DFT results

At the PBEsol ΔSCF on r2SCAN+rVV10 geometries level, an N atom (in C4H12NSi; bonded to 2 C and Si; accepting an H bond from O) of reacted SiH2(NEt2)2 (split into C4H12NSi (on O) and C4H10N (on Si)) on dehydrated amorphous SiO2 with strained, exposed Si sites and 1.4 free OH/nm² (coverage 0.69 per nm²) (remark: its lab check passed, but had no case like this; one small patch, and a learned potential made the glass; the surface is metastable, as it has a lower form; other products may be lower) shows a core-level N 1s binding energy (from the vacuum level of the adsorbate-free surface, calibrated to one measured line) of 404.35 eV.
According to PBEsol ΔSCF on r2SCAN+rVV10 geometries, an N atom (bonded to 2 H and N; donating an H bond to N) of intact adsorbed N2H4 on Si3N4 (amorphous, 4.3 NH2 + 4.3 NH per nm²) (coverage 0.86 per nm²) (remark: its lab check passed, but had no case like this; one small patch, and a learned potential made the glass; the surface is metastable, as it has a lower form) has a core-level N 1s binding energy (from the vacuum level of the adsorbate-free surface, calibrated to one measured line) of 404.41 eV and a core-level N 1s binding-energy shift (relative to the substrate's own line) of 3.24 eV.